Crystal & Case & Method & Remark & ¹¹⁵In C_Q [MHz] & η$_{Q}$ \\
\hline
non-crystalline InGaZnO$_{4}$ formed by cooling at 270 kelvin per picosecond & In atom (bonded to 5 O at 2.07 to 2.32 Å), pristine, quenched model 6 & r²SCAN & such values missed their lab check, which had only other elements; a learned potential made the glass & -283 & 0.70 \\